First-principles data

DFT-r2SCAN gives the lithium copper sulfide LiCuS4 (P2/m, monoclinic) an energy above the convex hull of competing phases of 48 meV atom⁻¹ and a N(EF) of 0.42 per eV per atom.
r²SCAN+rVV10 gives delafossite silver iron oxide (R-3m, rhombohedral) a density of 6.65 g/cc, an energy above the convex hull of competing phases of 1 meV atom⁻¹ and a cohesive energy of 4.59 eV per atom. In the lab, it shows a density of 6.39 g/cm³ (delafossite, single crystal, Berman balance in toluene).
r²SCAN+rVV10 predicts that Al(SCN)Cl2 (Pmc21, orthorhombic) has a heat of formation of -0.90 eV per atom.
DFT-r2SCAN gives GaGe3Si6 (I-4m2, tetragonal) a density of 3.58 g/cc, an energy above the convex hull of competing phases of 35 meV atom⁻¹, a cohesive energy of 4.21 eV per atom and a N(EF) of 0.11 per eV per atom.